According to DFT (PBEsol), tetragonal Co2SmGe2 in I4/mmm (biaxially strained by -2.4% in the (001) plane) has a lattice strain perpendicular to the (001) planes of 2.677 %.

According to DFT (PBE), tetragonal NbRuPb2O6 in P4/mmm (biaxially strained by -2% in the (001) plane) has a lattice strain perpendicular to the (001) planes of 1.317 %.

At the DFT (PBEsol) level, tetragonal Hg2Cu10Sb4S13 in I-42m (biaxially strained by +1% in the (001) plane) shows a lattice strain perpendicular to the (001) planes of -1.243 %.

According to r2SCAN meta-GGA, Si5C3Ge2 in I-4m2 (-1.5% biaxial strain in the (001) plane) has a lattice strain perpendicular to the (001) planes of 1.242 %.

According to DFT (PBE), monoclinic ordered Rb0.5Na0.5HO in Pm (biaxially strained by +3% in the (001) plane) has a lattice strain perpendicular to the (001) planes of -1.428 %.

According to DFT (PBEsol), chalcopyrite In0.5Ga0.5P (biaxially strained by +3% in the (001) plane) has a lattice strain perpendicular to the (001) planes of -3.172 %.

At the DFT (PBE) level, SrFeNO2 in P4/mmm (+1% biaxial strain in the (001) plane) shows a lattice strain perpendicular to the (001) planes of -0.486 %.

At the DFT (PBE) level, CuAu-I Ga0.5Al0.5As (biaxially strained by +1% in the (001) plane) shows a lattice strain perpendicular to the (001) planes of -0.912 %.

According to DFT (PBEsol), HfO2 in P42/nmc (-1% biaxial strain in the (001) plane) has a lattice strain perpendicular to the (001) planes of 0.449 %.

At the r2SCAN meta-GGA level, tetragonal Ru6NbAl in P4/mmm (biaxially strained by +3.6% in the (001) plane) shows a lattice strain perpendicular to the (001) planes of -5.363 %.

At the DFT (PBE) level, tetrarooseveltite (BiAsO4) (biaxially strained by +1% in the (001) plane) shows a lattice strain perpendicular to the (001) planes of -1.057 %.

According to DFT (PBEsol), tetragonal ordered Ta0.5Nb0.5Ir in P4/mmm (biaxially strained by -1.6% in the (001) plane) has a lattice strain perpendicular to the (001) planes of 1.552 %.